Relaxed structures from a DFT study of SiH3Cl adsorbed on Si-terminated MnP-type RhSi(011) (axes b < a < c) precovered with 4.4 CH2CHCH2 per nm²

They can include metastable forms and reference structures, such as a clean host or a free molecule. Learned potentials proposed many of the starting structures, and made any amorphous part.

A slab (C21ClH38Rh48Si49), relaxed in rev-vdW-DF2 with the first 48 atoms held:
157
Lattice="13.2151 0 0 -5.5688 11.9845 0 0 0 27.5" pbc="T T F"
Si 12.645 1.027 6
Si 5.431 1.414 6
Si 7.949 4.023 6
Si 0.735 4.41 6
Si 3.253 7.019 6
Si 9.255 7.406 6
Si -1.443 10.016 6
Si 4.559 10.403 6
Rh 10.353 0.718 6.726
Rh 1.421 2.201 6.726
Rh 5.657 3.714 6.726
Rh 9.94 5.197 6.726
Rh 0.961 6.71 6.726
Rh 5.244 8.194 6.726
Rh -3.735 9.707 6.726
Rh 0.548 11.19 6.726
Rh 3.475 0.243 6.992
Rh 7.711 1.756 6.992
Rh -1.221 3.239 6.992
Rh 3.015 4.752 6.992
Rh 7.298 6.235 6.992
Rh -1.681 7.748 6.992
Rh 2.602 9.231 6.992
Rh 6.838 10.744 6.992
Si 3.701 2.543 7.718
Si 9.702 2.93 7.718
Si -0.995 5.539 7.718
Si 5.006 5.926 7.718
Si 7.524 8.535 7.718
Si 0.31 8.922 7.718
Si 2.828 11.531 7.718
Si -4.386 11.918 7.718
Si 0.161 2.173 8.795
Si 6.162 2.559 8.795
Si 8.68 5.169 8.795
Si 1.466 5.556 8.795
Si 3.984 8.165 8.795
Si -3.23 8.552 8.795
Si -0.712 11.161 8.795
Si 5.289 11.548 8.795
Rh 6.848 0.35 9.521
Rh 11.084 1.863 9.521
Rh 2.152 3.346 9.521
Rh 6.388 4.859 9.521
Rh -2.544 6.343 9.521
Rh 1.692 7.856 9.521
Rh 5.975 9.339 9.521
Rh -3.004 10.852 9.521
Rh 4.247 1.408 9.739
Rh -0.446 4.415 9.746
Rh 3.741 5.937 9.694
Rh 8.046 7.376 9.75
Rh -0.955 8.919 9.727
Rh 3.364 10.381 9.707
Rh 7.563 11.927 9.706
Rh 8.454 2.957 9.757
Si 4.409 3.73 10.438
Si 9.107 0.729 10.465
Si 1.929 1.088 10.476
Si 10.487 4.073 10.497
Si 5.766 7.068 10.493
Si 8.237 9.716 10.46
Si 1.076 10.061 10.462
Si -0.26 6.704 10.55
Si 9.493 6.395 11.647
Si 5.652 0.373 11.722
Si 11.623 0.831 11.71
Si 0.919 3.418 11.718
Si 6.906 3.768 11.685
Si 2.224 6.791 11.679
Si 4.775 9.399 11.684
Si -2.467 9.776 11.725
Rh 2.997 4.543 12.129
Rh 3.289 0.142 12.161
Rh 7.695 1.538 12.208
Rh -1.419 3.177 12.238
Rh -1.681 7.563 12.249
Rh 2.439 9.149 12.177
Rh 6.841 10.591 12.166
Rh 0.674 1.137 12.446
Rh 4.96 2.529 12.41
Rh 7.18 6.105 12.384
Rh 4.508 7.111 12.417
Rh 8.786 8.575 12.4
Rh -0.205 10.11 12.406
Rh 4.112 11.571 12.389
Rh 9.116 4.101 12.483
Rh 0.315 5.568 12.628
Si 2.687 2.293 13.221
Si 5.134 4.91 13.219
Si 6.468 8.381 13.246
Si 9.906 1.888 13.299
Si -1.993 5.327 13.261
Si 0.534 8.005 13.276
Si -4.191 10.905 13.277
Si 1.838 11.265 13.29
C 8.017 6.1 14.435
C 8.942 4.98 14.522
H 2.342 5.872 14.541
H 8.516 7.062 14.623
C 4.784 2.822 14.701
H 5.514 2.009 14.774
H 0.855 3.907 14.823
C 1.282 6.027 14.774
H 8.493 4.04 14.883
C 0.462 4.92 14.906
H 11.988 0.286 14.963
C 3.376 2.451 15.028
C 5.27 4.184 15.012
C 10.35 5.264 14.971
H 7.103 6.004 15.03
C 0.867 7.431 15.086
H 3.949 8.514 15.075
C 6.136 8.716 15.122
C 10.24 1.599 15.19
H 6.115 9.82 15.168
H -1.836 10.113 15.17
C -3.921 10.819 15.189
C 1.779 11.127 15.222
H 6.323 4.184 15.329
H -0.482 5.021 15.439
H 9.553 0.787 15.476
C 11.645 1.197 15.474
H 3.323 1.459 15.504
H 10.763 4.409 15.526
H 1.212 10.212 15.458
H 2.837 10.925 15.481
H -3.681 11.857 15.48
H 2.856 3.202 15.643
H -2.773 6.182 15.574
H 1.652 8.007 15.596
C 4.844 8.156 15.604
C -2.826 9.897 15.597
H 4.655 4.742 15.733
H -0.067 7.467 15.668
H 6.983 8.379 15.741
H -4.872 10.546 15.674
H 9.957 2.493 15.772
H 7.358 1.244 15.895
C 6.822 0.291 16.005
C -0.711 1.845 16.272
H 0.306 1.48 16.428
C -2.966 8.843 16.411
C 4.699 7.276 16.604
H -2.115 8.21 16.671
C 5.755 0.241 16.814
H -0.999 2.754 16.809
H 3.714 6.906 16.901
H -3.927 8.593 16.868
H 4.623 10.878 16.854
H -0.378 11.3 16.96
H 5.559 6.905 17.169
H 5.41 1.122 17.358
Si 5.029 10.94 18.28
Cl 7.005 10.326 18.424
H 10.505 0.348 18.792
H 4.202 10.017 19.1

A slab (C21ClH38Rh48Si49), relaxed in rev-vdW-DF2 with the first 48 atoms held:
157
Lattice="13.2151 0 0 -5.5688 11.9845 0 0 0 27.5" pbc="T T F"
Si 12.645 1.027 6
Si 5.431 1.414 6
Si 7.949 4.023 6
Si 0.735 4.41 6
Si 3.253 7.019 6
Si 9.255 7.406 6
Si -1.443 10.016 6
Si 4.559 10.403 6
Rh 10.353 0.718 6.726
Rh 1.421 2.201 6.726
Rh 5.657 3.714 6.726
Rh 9.94 5.197 6.726
Rh 0.961 6.71 6.726
Rh 5.244 8.194 6.726
Rh -3.735 9.707 6.726
Rh 0.548 11.19 6.726
Rh 3.475 0.243 6.992
Rh 7.711 1.756 6.992
Rh -1.221 3.239 6.992
Rh 3.015 4.752 6.992
Rh 7.298 6.235 6.992
Rh -1.681 7.748 6.992
Rh 2.602 9.231 6.992
Rh 6.838 10.744 6.992
Si 3.701 2.543 7.718
Si 9.702 2.93 7.718
Si -0.995 5.539 7.718
Si 5.006 5.926 7.718
Si 7.524 8.535 7.718
Si 0.31 8.922 7.718
Si 2.828 11.531 7.718
Si -4.386 11.918 7.718
Si 0.161 2.173 8.795
Si 6.162 2.559 8.795
Si 8.68 5.169 8.795
Si 1.466 5.556 8.795
Si 3.984 8.165 8.795
Si -3.23 8.552 8.795
Si -0.712 11.161 8.795
Si 5.289 11.548 8.795
Rh 6.848 0.35 9.521
Rh 11.084 1.863 9.521
Rh 2.152 3.346 9.521
Rh 6.388 4.859 9.521
Rh -2.544 6.343 9.521
Rh 1.692 7.856 9.521
Rh 5.975 9.339 9.521
Rh -3.004 10.852 9.521
Rh 4.247 1.408 9.738
Rh -0.446 4.415 9.747
Rh 3.741 5.937 9.694
Rh -0.956 8.918 9.727
Rh 3.364 10.381 9.707
Rh 7.562 11.927 9.705
Rh 8.454 2.958 9.756
Rh 8.046 7.376 9.75
Si 4.408 3.73 10.437
Si 9.107 0.729 10.464
Si 1.929 1.088 10.474
Si 10.487 4.073 10.499
Si 5.766 7.068 10.495
Si 8.237 9.716 10.46
Si 1.076 10.061 10.462
Si -0.26 6.704 10.552
Si 9.494 6.395 11.649
Si 5.652 0.373 11.719
Si 11.622 0.832 11.71
Si 0.919 3.42 11.719
Si 6.907 3.769 11.684
Si 2.225 6.792 11.68
Si 4.775 9.4 11.685
Si -2.467 9.776 11.726
Rh 2.998 4.544 12.129
Rh 3.288 0.141 12.159
Rh 7.696 1.54 12.206
Rh -1.419 3.177 12.24
Rh 2.439 9.151 12.177
Rh 6.841 10.591 12.165
Rh -1.681 7.564 12.251
Rh 0.673 1.138 12.443
Rh 4.958 2.528 12.408
Rh 7.181 6.105 12.385
Rh 4.509 7.112 12.42
Rh 8.787 8.575 12.4
Rh -0.206 10.11 12.404
Rh 4.111 11.571 12.389
Rh 9.117 4.1 12.485
Rh 0.317 5.57 12.628
Si 2.686 2.293 13.22
Si 5.135 4.909 13.22
Si 6.469 8.384 13.246
Si 9.907 1.886 13.302
Si -1.991 5.327 13.263
Si 0.534 8.008 13.278
Si -4.191 10.906 13.275
Si 1.834 11.268 13.286
C 8.018 6.098 14.436
C 8.944 4.979 14.524
H 2.347 5.883 14.544
H 8.516 7.06 14.623
C 4.782 2.814 14.694
H 5.508 1.997 14.764
H 0.861 3.917 14.826
C 1.287 6.037 14.778
H 8.496 4.039 14.886
C 0.468 4.929 14.909
H 12.042 0.349 14.966
C 3.373 2.449 15.026
C 5.275 4.173 15.008
C 10.352 5.263 14.974
H 7.104 6 15.03
C 0.87 7.439 15.089
H 3.946 8.515 15.085
C 6.134 8.711 15.126
C 10.242 1.588 15.194
H 6.107 9.815 15.181
H -1.81 10.258 15.204
C -3.934 10.831 15.192
C 1.764 11.149 15.213
H 6.33 4.166 15.32
H -0.477 5.028 15.441
H 9.585 0.746 15.466
C 11.659 1.238 15.486
H 3.319 1.458 15.504
H 10.766 4.406 15.526
H 1.168 10.259 15.469
H 2.815 10.909 15.47
H -3.761 11.881 15.486
H 2.857 3.202 15.641
H -2.77 6.18 15.578
H 1.649 8.02 15.602
C 4.844 8.137 15.595
C -2.792 9.973 15.607
H 4.666 4.728 15.736
H -0.066 7.473 15.669
H 6.982 8.368 15.741
H -4.874 10.499 15.663
H 7.4 1.285 15.822
H 9.918 2.463 15.784
C 6.858 0.344 15.984
C -0.731 1.909 16.301
C -2.882 8.894 16.395
H 0.3 1.587 16.457
C 4.702 7.221 16.563
H -2 8.307 16.659
C 5.832 0.33 16.844
H -1.059 2.797 16.848
H -3.836 8.574 16.824
H 3.719 6.849 16.857
H 4.508 10.813 16.935
H -0.299 11.4 17.049
H 5.565 6.827 17.108
H 5.524 1.231 17.378
Si 4.243 10.499 18.362
Cl 2.451 9.466 18.505
H 5.327 9.649 18.918
H 4.102 11.754 19.148

A slab (C21ClH38Rh48Si49), relaxed in rev-vdW-DF2 with the first 48 atoms held:
157
Lattice="13.2151 0 0 -5.5688 11.9845 0 0 0 27.5" pbc="T T F"
Si 12.645 1.027 6
Si 5.431 1.414 6
Si 7.949 4.023 6
Si 0.735 4.41 6
Si 3.253 7.019 6
Si 9.255 7.406 6
Si -1.443 10.016 6
Si 4.559 10.403 6
Rh 10.353 0.718 6.726
Rh 1.421 2.201 6.726
Rh 5.657 3.714 6.726
Rh 9.94 5.197 6.726
Rh 0.961 6.71 6.726
Rh 5.244 8.194 6.726
Rh -3.735 9.707 6.726
Rh 0.548 11.19 6.726
Rh 3.475 0.243 6.992
Rh 7.711 1.756 6.992
Rh -1.221 3.239 6.992
Rh 3.015 4.752 6.992
Rh 7.298 6.235 6.992
Rh -1.681 7.748 6.992
Rh 2.602 9.231 6.992
Rh 6.838 10.744 6.992
Si 3.701 2.543 7.718
Si 9.702 2.93 7.718
Si -0.995 5.539 7.718
Si 5.006 5.926 7.718
Si 7.524 8.535 7.718
Si 0.31 8.922 7.718
Si 2.828 11.531 7.718
Si -4.386 11.918 7.718
Si 0.161 2.173 8.795
Si 6.162 2.559 8.795
Si 8.68 5.169 8.795
Si 1.466 5.556 8.795
Si 3.984 8.165 8.795
Si -3.23 8.552 8.795
Si -0.712 11.161 8.795
Si 5.289 11.548 8.795
Rh 6.848 0.35 9.521
Rh 11.084 1.863 9.521
Rh 2.152 3.346 9.521
Rh 6.388 4.859 9.521
Rh -2.544 6.343 9.521
Rh 1.692 7.856 9.521
Rh 5.975 9.339 9.521
Rh -3.004 10.852 9.521
Rh 4.245 1.407 9.738
Rh 3.74 5.934 9.694
Rh 3.358 10.383 9.717
Rh 7.563 11.923 9.704
Rh 8.454 2.958 9.754
Rh -0.444 4.419 9.753
Rh 8.051 7.384 9.756
Rh -0.94 8.943 9.776
Si 4.41 3.728 10.438
Si 9.116 0.727 10.456
Si 1.928 1.086 10.466
Si 10.488 4.074 10.496
Si 5.767 7.07 10.484
Si 8.246 9.711 10.474
Si 1.068 10.065 10.522
Si -0.279 6.711 10.566
Si 9.51 6.419 11.645
Si 5.633 0.328 11.664
Si 11.622 0.836 11.72
Si 0.915 3.406 11.698
Si 6.898 3.764 11.673
Si 2.22 6.782 11.664
Si 4.763 9.393 11.674
Si -2.45 9.758 11.724
Rh 3.003 4.532 12.129
Rh 3.256 0.126 12.159
Rh 7.686 1.537 12.174
Rh -1.435 3.172 12.249
Rh 2.437 9.15 12.219
Rh 6.837 10.585 12.156
Rh -1.676 7.541 12.31
Rh 0.667 1.144 12.429
Rh 4.964 2.492 12.401
Rh 7.179 6.114 12.365
Rh 4.498 7.098 12.403
Rh 8.801 8.596 12.447
Rh 4.133 11.573 12.391
Rh 9.106 4.117 12.466
Rh 0.318 5.531 12.62
Rh -0.233 10.082 12.592
Si 2.693 2.288 13.217
Si 5.142 4.898 13.205
Si 6.448 8.371 13.232
Si 9.873 1.911 13.284
Si -2 5.319 13.272
Si 0.594 7.94 13.325
Si -4.229 10.923 13.321
Si 1.914 11.312 13.259
C 8.008 6.133 14.418
H 4.727 0.029 14.45
C 8.93 5.01 14.503
H 2.385 5.631 14.492
H 8.507 7.095 14.617
C 4.825 2.773 14.674
H 0.797 3.726 14.745
C 1.331 5.829 14.72
H -1.964 9.833 14.73
C -0.236 11.133 14.684
H 5.554 1.972 14.842
H 8.466 4.069 14.841
C -0.883 9.911 14.817
C 0.461 4.758 14.853
C 3.394 2.447 15.015
C 5.311 4.148 14.977
C 10.333 5.27 14.979
H 7.093 6.035 15.012
C 1.198 11.365 15.046
C 0.961 7.234 15.085
H 3.921 8.219 15.066
C 6.066 8.67 15.103
H 5.904 9.764 15.128
H 11.726 0.343 15.173
C 9.969 1.656 15.203
C -4.484 11.174 15.249
H 0.968 0.29 15.285
H 6.369 4.15 15.278
H 9.225 0.861 15.387
H -0.467 4.892 15.408
H -0.408 9.129 15.404
H 7.738 10.732 15.424
H 3.293 1.478 15.529
H 10.724 4.405 15.537
H 6.936 0.331 15.575
H 2.909 3.232 15.615
H -2.781 6.184 15.587
H 1.752 7.768 15.634
C 4.849 7.977 15.603
H 1.604 10.533 15.643
C 11.311 1.225 15.676
H 9.628 2.556 15.741
H 4.714 4.689 15.727
H 0.04 7.231 15.692
H 6.948 8.451 15.726
C -3.536 10.729 16.301
H 4.055 10.721 16.252
H -2.614 11.312 16.403
C 12.038 1.831 16.624
C 4.802 7.127 16.637
H -0.192 1.46 16.914
H 3.864 6.671 16.96
H 8.589 9.081 17.091
C -3.721 9.693 17.13
H 11.667 2.713 17.153
H 5.699 6.871 17.21
Si 4.036 10.743 17.736
H -2.978 9.43 17.884
H 9.349 0.135 18.237
H 5.292 10.184 18.298
Cl 2.438 9.564 18.36

A slab (C21ClH38Rh48Si49), relaxed in rev-vdW-DF2 with the first 48 atoms held:
157
Lattice="13.2151 0 0 -5.5688 11.9845 0 0 0 27.5" pbc="T T F"
Si 12.645 1.027 6
Si 5.431 1.414 6
Si 7.949 4.023 6
Si 0.735 4.41 6
Si 3.253 7.019 6
Si 9.255 7.406 6
Si -1.443 10.016 6
Si 4.559 10.403 6
Rh 10.353 0.718 6.726
Rh 1.421 2.201 6.726
Rh 5.657 3.714 6.726
Rh 9.94 5.197 6.726
Rh 0.961 6.71 6.726
Rh 5.244 8.194 6.726
Rh -3.735 9.707 6.726
Rh 0.548 11.19 6.726
Rh 3.475 0.243 6.992
Rh 7.711 1.756 6.992
Rh -1.221 3.239 6.992
Rh 3.015 4.752 6.992
Rh 7.298 6.235 6.992
Rh -1.681 7.748 6.992
Rh 2.602 9.231 6.992
Rh 6.838 10.744 6.992
Si 3.701 2.543 7.718
Si 9.702 2.93 7.718
Si -0.995 5.539 7.718
Si 5.006 5.926 7.718
Si 7.524 8.535 7.718
Si 0.31 8.922 7.718
Si 2.828 11.531 7.718
Si -4.386 11.918 7.718
Si 0.161 2.173 8.795
Si 6.162 2.559 8.795
Si 8.68 5.169 8.795
Si 1.466 5.556 8.795
Si 3.984 8.165 8.795
Si -3.23 8.552 8.795
Si -0.712 11.161 8.795
Si 5.289 11.548 8.795
Rh 6.848 0.35 9.521
Rh 11.084 1.863 9.521
Rh 2.152 3.346 9.521
Rh 6.388 4.859 9.521
Rh -2.544 6.343 9.521
Rh 1.692 7.856 9.521
Rh 5.975 9.339 9.521
Rh -3.004 10.852 9.521
Rh 4.247 1.407 9.738
Rh -0.446 4.415 9.746
Rh 3.742 5.937 9.694
Rh -0.955 8.919 9.727
Rh 3.364 10.381 9.707
Rh 7.563 11.927 9.706
Rh 8.453 2.957 9.756
Rh 8.046 7.376 9.75
Si 4.409 3.73 10.437
Si 9.106 0.73 10.464
Si 1.929 1.087 10.476
Si 10.486 4.074 10.497
Si -0.26 6.704 10.549
Si 5.766 7.068 10.495
Si 8.237 9.716 10.461
Si 1.075 10.062 10.463
Si 9.492 6.397 11.648
Si 5.654 0.372 11.724
Si 11.625 0.831 11.709
Si 0.919 3.418 11.717
Si 6.907 3.77 11.686
Si 2.224 6.79 11.678
Si 4.775 9.399 11.683
Si -2.467 9.776 11.726
Rh 2.997 4.543 12.127
Rh 3.29 0.142 12.162
Rh 7.696 1.538 12.208
Rh -1.42 3.177 12.239
Rh -1.681 7.564 12.248
Rh 2.439 9.149 12.176
Rh 6.841 10.591 12.167
Rh 0.674 1.137 12.447
Rh 4.96 2.529 12.409
Rh 7.179 6.107 12.387
Rh 4.508 7.112 12.419
Rh 8.786 8.576 12.402
Rh -0.204 10.111 12.408
Rh 4.113 11.57 12.386
Rh 9.118 4.102 12.483
Rh 0.315 5.567 12.627
Si 2.688 2.294 13.22
Si 5.133 4.91 13.217
Si 9.908 1.886 13.295
Si -1.993 5.328 13.261
Si 0.533 8.005 13.274
Si 6.466 8.386 13.251
Si -4.19 10.905 13.276
Si 1.843 11.261 13.292
C 8.013 6.102 14.438
C 8.944 4.987 14.52
H 2.342 5.875 14.539
H 8.506 7.066 14.632
C 4.781 2.821 14.701
H 5.511 2.008 14.77
H 0.857 3.908 14.819
C 1.282 6.029 14.771
H 8.5 4.044 14.878
C 0.463 4.92 14.903
H 11.962 0.254 15.005
C 3.374 2.452 15.028
C 5.269 4.183 15.008
C 10.349 5.275 14.971
H 7.1 5.996 15.032
C 0.865 7.431 15.085
H 3.929 8.559 15.064
C 6.12 8.716 15.13
C 10.241 1.608 15.188
H 6.114 9.819 15.192
H -1.833 10.119 15.169
C -3.92 10.816 15.191
C 1.798 11.133 15.227
H 6.323 4.179 15.322
H -0.481 5.02 15.435
H 9.539 0.815 15.489
C 11.64 1.192 15.478
H 3.321 1.459 15.503
H 10.759 4.423 15.536
H 1.26 10.204 15.474
H 2.863 10.969 15.49
H -3.685 11.855 15.482
H 2.854 3.203 15.643
H -2.776 6.197 15.567
H 1.647 8.007 15.597
C 4.813 8.165 15.586
C -2.821 9.899 15.597
H 9.972 2.521 15.745
H 4.658 4.741 15.732
H -0.071 7.465 15.665
H -4.872 10.537 15.672
H 6.955 8.352 15.751
H 7.314 1.259 15.859
C 6.805 0.295 15.985
C -0.695 1.866 16.23
H 0.32 1.497 16.387
C -2.955 8.842 16.409
C 4.644 7.249 16.548
H -0.96 2.806 16.722
H -2.102 8.211 16.666
C 5.737 0.235 16.791
H 3.652 6.886 16.825
H -3.916 8.584 16.864
H -0.373 11.284 16.957
H 5.493 6.837 17.103
H 5.371 1.121 17.314
Cl 7.885 3.496 17.782
H 9.09 0.857 18.069
Si 9.045 2.127 18.835
H 10.402 2.714 18.982
H 8.409 1.93 20.163

A slab (C21ClH38Rh48Si49), relaxed in rev-vdW-DF2 with the first 48 atoms held:
157
Lattice="13.2151 0 0 -5.5688 11.9845 0 0 0 27.5" pbc="T T F"
Si 12.645 1.027 6
Si 5.431 1.414 6
Si 7.949 4.023 6
Si 0.735 4.41 6
Si 3.253 7.019 6
Si 9.255 7.406 6
Si -1.443 10.016 6
Si 4.559 10.403 6
Rh 10.353 0.718 6.726
Rh 1.421 2.201 6.726
Rh 5.657 3.714 6.726
Rh 9.94 5.197 6.726
Rh 0.961 6.71 6.726
Rh 5.244 8.194 6.726
Rh -3.735 9.707 6.726
Rh 0.548 11.19 6.726
Rh 3.475 0.243 6.992
Rh 7.711 1.756 6.992
Rh -1.221 3.239 6.992
Rh 3.015 4.752 6.992
Rh 7.298 6.235 6.992
Rh -1.681 7.748 6.992
Rh 2.602 9.231 6.992
Rh 6.838 10.744 6.992
Si 3.701 2.543 7.718
Si 9.702 2.93 7.718
Si -0.995 5.539 7.718
Si 5.006 5.926 7.718
Si 7.524 8.535 7.718
Si 0.31 8.922 7.718
Si 2.828 11.531 7.718
Si -4.386 11.918 7.718
Si 0.161 2.173 8.795
Si 6.162 2.559 8.795
Si 8.68 5.169 8.795
Si 1.466 5.556 8.795
Si 3.984 8.165 8.795
Si -3.23 8.552 8.795
Si -0.712 11.161 8.795
Si 5.289 11.548 8.795
Rh 6.848 0.35 9.521
Rh 11.084 1.863 9.521
Rh 2.152 3.346 9.521
Rh 6.388 4.859 9.521
Rh -2.544 6.343 9.521
Rh 1.692 7.856 9.521
Rh 5.975 9.339 9.521
Rh -3.004 10.852 9.521
Rh 4.244 1.409 9.742
Rh 8.456 2.96 9.747
Rh -0.445 4.416 9.745
Rh 3.742 5.937 9.698
Rh 8.047 7.377 9.748
Rh -0.953 8.919 9.729
Rh 3.365 10.381 9.712
Rh 7.564 11.929 9.712
Si 4.404 3.731 10.438
Si 9.117 0.726 10.455
Si 1.911 1.092 10.507
Si 10.488 4.075 10.492
Si -0.257 6.702 10.55
Si 5.764 7.071 10.493
Si 8.233 9.719 10.464
Si 1.083 10.054 10.469
Si 9.496 6.397 11.642
Si 5.649 0.37 11.701
Si 11.637 0.826 11.707
Si 0.923 3.397 11.721
Si 6.901 3.78 11.679
Si 2.227 6.793 11.682
Si 4.781 9.404 11.695
Si -2.458 9.769 11.707
Rh 3.002 4.537 12.139
Rh 3.292 0.139 12.162
Rh 7.696 1.555 12.167
Rh -1.424 3.181 12.234
Rh -1.673 7.561 12.247
Rh 2.441 9.157 12.207
Rh 6.853 10.587 12.187
Rh 4.969 2.519 12.407
Rh 7.178 6.111 12.379
Rh 4.507 7.112 12.421
Rh 8.792 8.569 12.394
Rh -0.201 10.108 12.409
Rh 4.111 11.574 12.393
Rh 0.676 1.127 12.521
Rh 9.114 4.111 12.476
Rh 0.32 5.552 12.622
Si 2.712 2.29 13.238
Si 5.138 4.907 13.223
Si 6.471 8.373 13.247
Si 9.891 1.893 13.257
Si -1.993 5.332 13.26
Si 0.535 8.001 13.279
Si -4.143 10.873 13.295
Si 1.827 11.293 13.277
C 8.002 6.124 14.429
C 8.931 5.008 14.511
H 2.361 5.864 14.521
H 8.5 7.085 14.62
C 4.84 2.784 14.698
H 5.583 1.986 14.812
H 0.901 3.893 14.809
C 1.3 6.013 14.755
H 8.488 4.065 14.87
C 0.489 4.899 14.89
C 3.428 2.413 15.038
C 5.301 4.163 15.003
C 10.335 5.303 14.968
H 7.09 6.026 15.029
H -1.667 9.976 15.049
C 0.872 7.407 15.075
C 6.158 8.718 15.126
H 5.997 9.813 15.116
C 10.295 1.637 15.153
H 4.015 8.248 15.192
C -3.753 10.685 15.184
C 1.576 11.641 15.168
H 7.485 0.702 15.288
H 6.355 4.183 15.317
H 10.025 0.605 15.42
C 12.71 0.982 15.423
C 11.733 1.907 15.36
H -1.188 2.957 15.413
H -0.45 5 15.433
H 0.497 11.608 15.401
H 6.917 11.9 15.385
H 3.366 1.417 15.503
H -2.796 6.247 15.528
C -2.636 9.764 15.526
H -3.498 11.708 15.514
H 0.532 1.274 15.595
H 10.724 4.478 15.582
H 1.641 8.002 15.581
H 9.656 2.326 15.733
H 2.927 3.16 15.673
H 4.686 4.7 15.739
H -0.063 7.428 15.655
C 4.967 8.034 15.697
H 7.067 8.527 15.72
H -4.67 10.388 15.716
H 3.42 10.65 15.855
C 2.348 10.742 16.069
C -2.731 8.731 16.373
H -1.866 8.11 16.614
C 4.972 7.208 16.752
H -3.669 8.49 16.88
H 4.051 6.744 17.115
C 1.842 10.037 17.087
H 5.24 10.923 17.137
H 5.893 6.975 17.295
H 0.779 10.081 17.339
H 2.473 9.386 17.695
Cl 7.6 10.125 18.611
Si 5.655 10.845 18.558
H 11.213 0.21 19.181
H 4.792 9.904 19.317

A slab (C21ClH38Rh48Si49), relaxed in rev-vdW-DF2 with the first 48 atoms held:
157
Lattice="13.2151 0 0 -5.5688 11.9845 0 0 0 27.5" pbc="T T F"
Si 12.645 1.027 6
Si 5.431 1.414 6
Si 7.949 4.023 6
Si 0.735 4.41 6
Si 3.253 7.019 6
Si 9.255 7.406 6
Si -1.443 10.016 6
Si 4.559 10.403 6
Rh 10.353 0.718 6.726
Rh 1.421 2.201 6.726
Rh 5.657 3.714 6.726
Rh 9.94 5.197 6.726
Rh 0.961 6.71 6.726
Rh 5.244 8.194 6.726
Rh -3.735 9.707 6.726
Rh 0.548 11.19 6.726
Rh 3.475 0.243 6.992
Rh 7.711 1.756 6.992
Rh -1.221 3.239 6.992
Rh 3.015 4.752 6.992
Rh 7.298 6.235 6.992
Rh -1.681 7.748 6.992
Rh 2.602 9.231 6.992
Rh 6.838 10.744 6.992
Si 3.701 2.543 7.718
Si 9.702 2.93 7.718
Si -0.995 5.539 7.718
Si 5.006 5.926 7.718
Si 7.524 8.535 7.718
Si 0.31 8.922 7.718
Si 2.828 11.531 7.718
Si -4.386 11.918 7.718
Si 0.161 2.173 8.795
Si 6.162 2.559 8.795
Si 8.68 5.169 8.795
Si 1.466 5.556 8.795
Si 3.984 8.165 8.795
Si -3.23 8.552 8.795
Si -0.712 11.161 8.795
Si 5.289 11.548 8.795
Rh 6.848 0.35 9.521
Rh 11.084 1.863 9.521
Rh 2.152 3.346 9.521
Rh 6.388 4.859 9.521
Rh -2.544 6.343 9.521
Rh 1.692 7.856 9.521
Rh 5.975 9.339 9.521
Rh -3.004 10.852 9.521
Rh -0.456 4.388 9.688
Rh 3.742 5.934 9.702
Rh 8.052 7.382 9.719
Rh 3.37 10.399 9.744
Rh 7.568 11.916 9.712
Rh 4.246 1.422 9.759
Rh 8.446 2.922 9.802
Rh -0.945 8.942 9.822
Si 4.428 3.729 10.447
Si 10.471 4.076 10.443
Si 1.962 1.06 10.495
Si -0.298 6.727 10.479
Si 5.768 7.08 10.476
Si 8.251 9.7 10.485
Si 1.077 10.065 10.538
Si 9.132 0.694 10.563
Si 5.647 0.322 11.649
Si 0.944 3.374 11.648
Si 6.896 3.78 11.642
Si 9.448 6.377 11.622
Si 11.621 0.77 11.667
Si 2.242 6.805 11.667
Si 4.782 9.428 11.737
Si -2.457 9.801 11.726
Rh -1.389 3.124 12.127
Rh 3.007 4.562 12.125
Rh 7.09 6.127 12.207
Rh 2.438 9.151 12.237
Rh 6.853 10.542 12.19
Rh 3.293 0.14 12.286
Rh 0.673 1.122 12.419
Rh 9.137 4.127 12.449
Rh 0.304 5.558 12.352
Rh 4.484 7.142 12.39
Rh -1.808 7.496 12.36
Rh 8.811 8.568 12.441
Rh 7.606 1.565 12.467
Rh 4.95 2.545 12.53
Rh -0.241 10.035 12.611
Rh 4.14 11.594 12.626
Si -1.891 5.182 13.16
Si 9.948 2.023 13.283
Si 2.556 2.445 13.345
Si 5.096 4.978 13.276
Si 0.609 7.838 13.32
Si 6.537 8.254 13.309
Si -4.21 10.932 13.342
Si 1.888 11.251 13.348
H 3.975 1.288 13.508
Si 6.527 2.61 14.278
C -2.675 7.177 14.38
H 9.517 7.609 14.415
C 9.274 4.941 14.522
H 6.236 11.966 14.529
H 8.35 5.525 14.615
H -0.723 11.935 14.637
H -2.04 9.865 14.709
C 10.763 0.149 14.825
H 7.082 3.898 14.762
H 5.042 5.039 14.784
C 10.53 5.711 14.782
H 1.393 6.116 14.824
C -0.961 9.823 14.805
C -0.208 10.983 14.768
H 4.709 10.033 14.876
H -2.023 7.765 15.025
C 4.355 11.052 14.977
C 10.362 1.557 15.103
H 9.221 4.021 15.113
C 0.906 7.069 15.096
C 1.232 11.044 15.12
C 2.324 2.764 15.215
C 6.287 8.249 15.246
H 0.231 2.1 15.314
H -0.556 8.955 15.32
C -4.32 10.637 15.265
H 5.234 7.965 15.405
H -3.992 9.587 15.387
H 11.171 2.168 15.525
H 2.923 3.646 15.497
H -0.099 6.801 15.468
H 1.603 10.079 15.492
H 7.811 10.633 15.463
H 3.431 11.188 15.53
H 6.407 9.29 15.582
H 9.463 1.613 15.738
H 2.785 1.886 15.699
C 0.907 2.897 15.65
H -2.201 5.5 15.747
H 1.468 11.847 15.826
H 3.481 6.604 15.926
C 7.188 7.372 16.042
H 8.244 7.667 16.078
Cl 5.831 1.996 16.197
C 1.703 7.73 16.163
H -2.555 11.605 16.189
C -3.643 11.505 16.267
C 0.418 3.884 16.408
C 2.964 7.401 16.47
H -0.633 3.905 16.705
C 6.816 6.287 16.733
H 1.053 4.692 16.779
H 5.781 5.941 16.754
H 1.206 8.508 16.754
C 1.29 0.148 17.262
H 7.541 5.704 17.303
H 3.511 7.896 17.274
H 0.206 0.066 17.387
H 1.823 0.773 17.979
